the Al-decorated Σ7(321)/[-111] STGB in fcc-Cu (solute coverage of 1.05 nm⁻²) was studied in r²SCAN (remark: this method missed its lab check), where its lowest segregation energy E_seg,min with respect to the most stable solute site in bulk Cu (negative if bound) equals -0.13 eV.